Computed values

According to optB88-vdW//r²SCAN+rVV10, (1-ethyl-1,4-cyclohexadiene)(ethylbenzene)ruthenium adsorbed on a full inhibitor layer of aniline (bound by aniline → C6H6N* + ½ H2; 4.5 per nm²), less one molecule per cell, on TiN(100) (clean surface) (surface cell area 1.78 nm²) (remark: not checked against measurements; its electronic state is in doubt) has a molecular adsorption energy (negative if bound) of -1.11 eV.

According to DFT (LDA), cation–anion codoped Pca2₁ ZrO2 (Ta on 3.12% of cation sites, N on 1.56% of anion sites) (unstressed, a single quasi-random Zr31TaO63N supercell, uniform P reversal in which polar and spacer layers trade places) (remark: not checked against measurements) has an energy of the reversed state relative to the start, with the dopants left in place of 6.6 meV per formula unit and a spontaneous polarization (half the charge switched along c) of 57.0 μC/cm².